formula & system & functional & remark & core-level Zn 2p binding-energy shift (relative to its element's mean in the defect-free film) [eV] \\
\hline
a-Ga-Zn-O (cation ratio Ga:Zn = 1:1) & Zn atom (neighbours O at 1.89, 1.95, 1.99 and 2.06 Å; nearest metal Ga at 2.82 Å), pristine, quenched model 8 & r2SCAN ΔSCF & not checked against measurements; a learned potential made the glass & 0.04 \\